Calculated properties

When trigonal CoAu₄Cu₅ (P3m1) is calculated with EAM (force field), the bulk modulus is 144 GPa.
We ran PET-OMat-S (machine-learned potential) on orthorhombic Hf₄NbMoN₆ (Amm2) and found that its bulk modulus is 275 GPa.
We ran PBEsol on tetragonal Y₃CoAg₂ (P4/mmm) and found that its bulk modulus is 80 GPa.
We ran MACE-MPA-0 (machine-learned potential) on La6Co2Pd (P-31c) and found that its bulk modulus is 25 GPa.
When cubic LiPt₃ (Pm3̄m) is calculated with PET-OMat-S (machine-learned potential), the bulk modulus is 191 GPa.
When trigonal LaNiO₆Cl (P312) is calculated with HISS (remark: not the ground state), the bulk modulus is 159 GPa.
When orthorhombic CoNiInSb (Pmma) is calculated with PBEsol, the bulk modulus is 126 GPa.
We ran PBEsol on Cr4CoRh (F-43m) and found that its bulk modulus is 264 GPa.